Calculated properties

- chlorine substituting for oxygen in amorphous InGaZnO4, O site, originally CN = 3 with r(O–Ga) = 1.83, 1.85 Å and r(O–Zn) = 1.96 Å: HSE06 (remark: a learned potential made the glass; not checked against measurements; one site in one model) Fermi level, counted upwards from the conduction band minimum, at which the ion takes two electrons and parts into a neutral O vacancy and a distant ion (charge +1) 0.56 eV
- fluorine substituting for oxygen in amorphous indium gallium oxide with In:Ga = 3:1, O site with Ga–O = 1.95 Å and In–O = 2.14, 2.26, 2.45 Å before defect formation: HSE06 (remark: a learned potential made the glass; not checked against measurements; one site in one model; includes a lasting rearrangement of the glass) Fermi level, counted upwards from the conduction band minimum, at which the ion takes two electrons and parts into a neutral O vacancy and a distant ion (charge +1) 0.98 eV